Q: What does harmonic transition-state theory on optB88-vdW//rev-vdW-DF2 give for dissociation of adsorbed Al(CH3)Br into Al(CH3)* and Br* on Al-terminated ZrAl3(110) (D0₂₃ structure) (remark: the same calculation in rev-vdW-DF2 missed its lab check on barriers)?
A: The log10 k_f(200 °C) in s⁻¹ is 11.7, the log10 k_f(300 °C) in s⁻¹ is 11.8, the log10 k_f(400 °C) in s⁻¹ is 11.9 and the log10(k_rev/s⁻¹) at 300 °C, per site at unit coverages is 11.1.

Q: What does RPBE on r2SCAN geometries give for the recoil ejection of GeF from the surface of F-modified Ge(100) (1.6 F atoms/nm² added to the clean p(2×2) buckled-dimer surface) (surface-normal impulse toward the vacuum on all of GeF, linked to the slab by 3 Ge–Ge bonds, its Ge located 1.68 Å below the uppermost atom, 1.28 nm² cell at 0 K) (remark: the same calculation in r2SCAN missed its lab check on differences between elements' cohesive energies)?
A: The energy to remove a neutral GeF fragment to infinity without any relaxation is 3.52 eV.

Task: estimate the binary-encounter-Bethe (BEB) theory on G0W0 levels//ωB97X-D3(BJ) result for gaseous NBr3 (name: nitrogen tribromide) (remark: not checked against measurements).
Answer: ionization rate constant K_iz for Maxwellian electrons at T_e = 2 eV 4.6e-16 m³/s, ionization rate constant K_iz for Maxwellian electrons at T_e = 3 eV 3.8e-15 m³/s, ionization rate constant K_iz for Maxwellian electrons at T_e = 5 eV 2.4e-14 m³/s and ionization rate constant K_iz for Maxwellian electrons at T_e = 10 eV 1.1e-13 m³/s

Q: What does DD-PBE0 on HSE06 geometries give for a hafnium–titanium defect pair (HfAl–TiAl) in wurtzite aluminium nitride [#186] (charge +1, spin 1/2, about Cs symmetry, nucleus: Al with 4 N at 1.87 to 1.91 Å, 2.96 Å from the atom with the most spin, mean of 2 alike)?
A: The ²⁷Al quadrupolar coupling constant is 3.63 MHz and the Voronoi atomic spin population ρ is 0.003 electrons.

Task: estimate the DLPNO-CCSD(T)/CBS//B3LYP-D4 plus ωB97M-V/SMD solvation result for the aqueous reaction HF + TiF3(OSi(OH)3) → Si(OH)4 + TiF4 (undissociated molecules at 1 mol/L in pure water, no explicit solvent) (remark: checked against only a few measurements; the continuum hydrates HF too weakly).
Answer: free energy of reaction ΔG_r (T = 25 °C) -21.6 kJ mol⁻¹

Task: estimate the r2SCAN result for a Si dangling bond (backed by three Si) with added H near the interface of HfO2/SiO2 on Si(001) (distance from interface 4 0.7 Å, within Si, underside (001) face adjoining SiO2) (remark: one site in one model; this method missed its lab check).
Answer: Si-H bond length, charge state 0 1.477 Å, harmonic Si-H bond-stretching frequency, q = 0 2273 cm⁻¹, anharmonic Si-H stretch LVM frequency, charge state 0 2214 cm⁻¹, harmonic Si-D stretching-mode wavenumber in the 0 charge state 1635 cm⁻¹ and anharmonic fundamental Si–²H stretch wavenumber, charge state 0 1605 cm⁻¹

Task: estimate the r2SCAN result for interstitial hydrogen in amorphous indium hafnium oxide (In:Hf = 5:1) (remark: a learned potential made the glass; not checked against measurements; some of its traps are shallow in r2SCAN, and may ionise in a larger cell).
Answer: σ[E(OH + 2 adjacent trapped e⁻) − E(hydride)] across sites for q = -1 0.43 eV

Task: estimate the PBEsol on r2SCAN geometries result for migration of the iron interstitial in hexagonal ZrB2 (zirconium boride) [#191] (remark: not checked against measurements).
Answer: in-plane migration barrier, (001) plane 1.05 eV, 3D migration barrier 1.54 eV, ΔE (true interstitial − most stable form, on a host atom's site) 0.47 eV and migration barrier for purely interstitial diffusion, without occupying a host lattice site 0.58 eV

Q: What does r2SCAN give for migration of the platinum interstitial in cubic boron monoarsenide (path: the lowest for long-range travel, charge 0) (remark: not checked against measurements)?
A: The diffusion barrier is 1.06 eV, the activation volume for migration (positive when the barrier increases with pressure) is 6.3 Å^3, the minimum ∂E_m/∂ε_biax over orientations, (001) plane, tensile strain positive is -121 meV/%, the biaxial strain sensitivity of the activation energy for migration, (001) plane, tension positive, signed maximum over orientations is -14 meV/%, the lowest (signed) strain coefficient of the migration energy among orientations, under uniaxial tension along [110] is -112 meV/% and the max. dE_m/dε over orientations (uniaxial stress ∥ [110], tensile ε > 0) is 99 meV/%.

Q: What does harmonic transition-state theory on rev-vdW-DF2 give for the reaction AlH3(N(CH3)3)* → AlH2(N(CH3)3)* + H* on Al-terminated Al3Ti(110) precovered with 10.0 Cl per nm² (1.4 nm² cell) (remark: this method missed its lab check on clean surfaces' barriers; the layer has a lower arrangement that the search missed; the surface itself rearranges; the layer rearranges into a higher form than its reference, and a lower one may exist; may include a further rebuilding of the surface; any barrier to entering the layer is left out; no saddle, and the path may rise further; may be too fast, as any rise to the separated fragments isn't counted)?
A: The log10 of the reactive sticking probability at 300 °C, assuming no blocking by the layer is -0.4.

Task: estimate the LDA result for magnesium and tin co-doped GaN, hexagonal BN-like polymorph with planarity enforced, 25% and 25% of cation sites respectively (no applied stress, one SQS realization with cell contents Ga24Mg12Sn12N48) (remark: not checked against measurements).
Answer: energy above the wurtzite phase 275.9 meV per formula unit

Task: estimate the r2SCAN ΔSCF on r2SCAN+rVV10 geometries result for a surface Hf atom (bonded to 3 O and 4 F, and to N of the adsorbate; 2.7 Å below the adsorbate-free surface's top heavy atom) beside intact adsorbed N2 on F/a-HfO2 at 6.7 F atoms nm⁻² (surface coverage 0.84 nm⁻²) (remark: its lab check passed, but had no case like this; one small patch, and a learned potential made the glass; the surface is metastable, as it has a lower form; its calibration, in a metal, may not carry over; less sure for a transition metal in a compound).
Answer: Hf 4f7/2 BE (vs. E_vac of the adsorbate-free surface, one-point calibration to experiment) 22.82 eV

Task: estimate the HSE06 on r2SCAN geometries result for a Ga atom (bonded to 4 O; 3.90 Å from the defect) at interstitial H (charge -1; as H on metal; nearest metals Ga at 1.7 Å, Zn at 1.8 Å, Ga at 2.7 Å, Ga at 3.1 Å and In at 3.2 Å) in non-crystalline In–Ga–Zn oxide with [In]:[Ga]:[Zn] = 2:3:1 (remark: such values missed their lab check; a learned potential made the glass; usually not the lowest form at this charge).
Answer: ⁷¹Ga quadrupole coupling constant (C_Q) -9.3 MHz

Task: estimate the rev-vdW-DF2 result for the band of the bend of OH bonded to Si (mixed with the rock of CH3 bonded to Si; 2 modes per cell) at the reacting site before the step O-H* + HfCl4 → O-HfCl3* + HCl on α-cristobalite SiO2(101) with 2.4 OSiMe3 and 2.4 OH per nm² (1.6 nm² cell) (remark: such values missed their lab check in r2SCAN+rVV10; one of several forms of this termination).
Answer: intensity-weighted band center in the harmonic approximation 850 cm⁻¹

Task: estimate the r2SCAN on r2SCAN+rVV10 geometries result for a surface Ir atom (bonded to 9 Ir, and to Cl of the adsorbate; level with the adsorbate-free surface's top heavy atom; one of 5 alike) beside the adsorbed product of the step WCl5 → WCl4* + Cl* on bare Ir(111) slab (surface coverage 0.98 nm⁻²) (remark: the product may have lower forms).
Answer: initial-state Bader charge of Ir (no core hole) 0.06 e, final-state partial charge on Ir from Bader analysis, including the charge of the core hole -0.10 e and CLS_max − CLS_min for Ir 4f7/2 over like atoms (initial state) 0.13 eV

Q: What does TASK give for interstitial oxygen near the interface between amorphous SiO2 and the underlying amorphous InGaZnO4 (site in a-SiO2 at 1.8 Å from interface no. 1, coordinated by 2 Si in the +2 state and by 2 Si in the -2 state) (remark: one site in one model; the same calculation in HSE06 missed its lab check)?
A: The effective correlation energy U_eff at charge state -1 is 0.07 eV.

Q: What does r2SCAN with HSE06 band edges give for palladium incorporated on the zinc sublattice (PdZn) in zinc-blende ZnS [#216] (using elemental reference phases for the atomic chemical potentials) (remark: not checked against measurements)?
A: The E_form (E_F at midgap) is 2.77 eV and the most stable charge state with the Fermi level at midgap is 0.00 e.

Q: What does PBEsol on HSE06 geometries give for a gallium–oxygen defect pair (GaSi–OC) in 4H-carborundum (4H polytype, charge 0, spin 1/2, on the hexagonal site of Si and the quasi-cubic site of C, about C1 symmetry, nucleus: Ga with 3 C at 1.96 Å and 1 O at 2.15 Å, part of the defect, 3.37 Å from the atom with the most spin)?
A: The ⁶⁹Ga quadrupole coupling constant is 81.0 MHz and the Voronoi atomic spin population ρ is 0.040 electrons.

Q: What does optB86b-vdW on r2SCAN geometries give for silver diffusion by exchange with a vacancy in orthorhombic TiSi2 (titanium disilicide) [#63] (on the Si site, paired with a V_Si, axes a < c < b) (remark: the same calculation in r2SCAN missed its lab check)?
A: The extrinsic diffusion activation energy (fixed vacancy concentration) is 0.81 eV.

Task: estimate the TASK result for a Si vacancy near the SiO2/relaxed Si0.75Ge0.25(001) interface (3.8 angstroms inside the Si0.75Ge0.25 from interface 1, at a site with 1 Ge and 3 Si bonds) (remark: one site in one model; one charge is only metastable; includes a wider rearrangement of the stack; the carrier is trapped on other atoms nearby; its rebonding leaves an atom further out short of a bond; the defect moves or rebonds away from this site; not converged with the cell's size; the same calculation in HSE06 missed its lab check).
Answer: -1/-2 CTL relative to the Si0.75Ge0.25 VBM 1.05 eV

Task: estimate the DD-PBE0 on HSE06 geometries result for a calcium–sulfur defect pair (CaGa–SN) in hexagonal gallium mononitride (charge +1, spin 1/2, about Cs symmetry, nucleus: Ga with 4 N at 1.92 to 1.95 Å, 1.95 Å from the atom with the most spin, mean of 2 alike).
Answer: ⁶⁹Ga quadrupole coupling constant 18.7 MHz and Voronoi atomic spin population ρ -0.007 electrons

Q: What does PBEsol on HSE06 geometries give for a germanium–hydrogen defect pair (Ge(Y)–H(i)) in bixbyite yttrium(III) oxide (charge +1, spin 1/2, on the Y site with 6 O at a mean 2.28 Å, about C1 symmetry, nucleus: O with 1 Ge at 1.81 Å and 3 Y at 2.33 to 2.53 Å, 1.81 Å from the atom with the most spin) (remark: this charge is never the stable one)?
A: The isotropic ¹⁷O hyperfine constant A_iso is -30.7 MHz, the ¹⁷O anisotropic HFCC A_aniso (A∥ = A_iso + 2A_aniso) is -10.4 MHz, the quadrupolar coupling constant χ of oxygen-17 is -5.35 MHz and the Voronoi atomic spin population ρ is 0.067 electrons.

Q: What does r2SCAN+rVV10 give for one triplet O2 molecule in Nb2O5 (amorphous) (lowest-energy interstitial site of one cell, centre 2.68 Å from the nearest pristine host atom, shortest nonbonded contact O···O 2.68 Å) (remark: not checked against measurements; a learned potential made the glass; the search can miss sites where the gas takes an electron or reacts)?
A: The gas insertion energy E_ins (w.r.t. the free gas, negative for binding) is -0.13 eV and the vibrational zero-point contribution to the solution energy E_sol is 0.04 eV.

Q: What does RPBE on r2SCAN geometries give for an extra Be atom in amorphous TaC (relaxed from the largest voids, mean over sites) (remark: the same calculation in r2SCAN missed its lab check; a learned potential made the glass; the glass settled further at some sites; single hops understate the barrier to diffusion)?
A: The single-hop diffusion barrier, easiest hop is 0.87 eV and the solution energy at the easiest hop's saddle against bulk Be is 0.37 eV.

Task: estimate the rev-vdW-DF2 result for the sublimation of 1/2 Yb2(C5H5)4(NH2)2(s) to YbC10H12N(g) (molecular crystal, space group I222) (remark: this method missed its lab check on differences between like compounds; probably too high, as the crystal has no thermal expansion or disorder).
Answer: solid-to-vapor entropy change at 1 bar and 298 K 223 J/(mol K)

Task: estimate the transition-state theory on rev-vdW-DF2//r2SCAN+rVV10 result for the etch step (*NH)2(*O)Si(OH) + H2O(g) + H2O(g) → (*NH)(*O)Si(OH)2 + *NH2 + H2O(g) (H2O breaking the Si-N back bond, with a second H2O as the proton's relay) on NH2/OH/NH-terminated a-Si2N2O (1.7, 3.4 and 3.4 groups/nm², respectively) (fourfold-coordinated Si, initially 1.62/1.66 Å from its O neighbors and 1.70/1.73 Å from its N neighbors, 1.73 Å bond dissociates, 1.18 nm² simulation cell) (remark: r2SCAN+rVV10 missed its lab check on barriers; its edge-sharing tetrahedra may be unusually reactive; one patch of a glass that a learned potential made; one site of one small amorphous model; the surface is metastable, as it has a lower form).
Answer: log10 k (k in s⁻¹, reaction from the adsorbed state, 25 °C) -9.7, log10 k (k in s⁻¹, reaction from the adsorbed state, 250 °C) -1.0 and log10 k (k in s⁻¹, reaction from the adsorbed state, 600 °C) 3.6

Q: What does RPBE//rev-vdW-DF2 give for the reaction Cu(hfac)(vtms)* → Cu(CF3C(O)CC(CF3)O)(vtms)* + H* on Al-terminated θ-CuAl2(001) precovered with 15.9 Al per nm² (1.83 nm² cell, hfac: hexafluoroacetylacetonate, vtms: vinyltrimethylsilane, SiC5H12) (remark: the surface itself rearranges; a bond is so stretched that an adsorbate may be little more than its pieces; an adsorbed state may be short-lived; it may split as it lands; the barrier may be far too high, as the path may not begin at the reactant's lowest pose)?
A: The intrinsic activation energy of the surface step, from the adsorbed reactant is 1.81 eV.

Task: estimate the r2SCAN ΔSCF on HSE06 geometries result for a Si atom (bonded to 3 Si at 2.34 to 2.37 Å; 2.2 Å from the defect's centre; 3.3 Å into the Si from the interface) at a Si vacancy (charge 0; 2.1 Å into the Si from the interface) in a stack of SiO2 on Si(001) under 1.5% biaxial compression (remark: atoms' shifts narrowly missed their lab check; one small model of the interface; the frozen core made Si's shifts 12% too large in test molecules).
Answer: Si 2p CLS vs. the average BE inside defect-free Si -0.81 eV

Task: estimate the HSE06 on r2SCAN geometries result for an O atom (bonded to 4 In; 3.78 Å from the defect) at an O vacancy holding one H (charge -1; as H on metal; the missing O was bonded to 1 In, 1 Ga and 1 Zn; nearest metals In at 1.7 Å, Ga at 1.8 Å, Ga at 2.7 Å, Ga at 3.1 Å and In at 3.7 Å) in non-crystalline In–Ga–Zn oxide with [In]:[Ga]:[Zn] = 3:2:1 (remark: such values missed their lab check; a learned potential made the glass; metals trap two of the electrons, and in HSE06 such forms are almost never as stable as charge +1; includes a lasting rearrangement of the glass; the sign means little, as η is near 1).
Answer: ¹⁷O quadrupole coupling C_Q (eQV_zz/h) 2.93 MHz

Task: estimate the ωB97M-V//ωB97X-D3(BJ) result for gas-phase abstraction from SiCl(CH3)3 by atomic chlorine to form SiCl(CH2)(CH3)2 and HCl.
Answer: Eckart tunneling coefficient of the highest-lying transition state at 100 °C 1, Eckart tunneling coefficient of the highest-lying transition state at 200 °C 1, Eckart tunneling coefficient of the highest-lying transition state at 300 °C 1 and Eckart tunneling coefficient of the highest-lying transition state at 400 °C 1

Task: estimate the HISS result for Cr on B's site in BN [F-43m] (net spin 2 μB at charge +1 and 3 μB at charge 0).
Answer: configuration coordinate displacement ΔQ for the +1/0 transition 1.02 amu^½ Å and maximum atomic displacement between charge states +1 and 0 0.11 Å

Q: What does r2SCAN give for a Ga atom (bonded to 5 O; 3.66 Å from the defect) at interstitial H (charge +1; as a hydroxyl; nearest metals Ga at 2.4 Å, In at 2.6 Å, In at 2.7 Å, In at 3.0 Å and Ga at 3.1 Å) in amorphous indium-gallium oxide (1:2 In:Ga) (remark: not checked against measurements; a learned potential made the glass; without the cell's charged background, about 0.2 eV higher per unit of positive charge; with the core hole its sign may differ)?
A: The initial-state contribution to the Ga 1s binding energy shift from the average over Ga atoms in the defect-free film is 0.30 eV and the Ga 1s binding energy shift without final-state effects, relative to the same atom in the absence of the defect is 0.04 eV.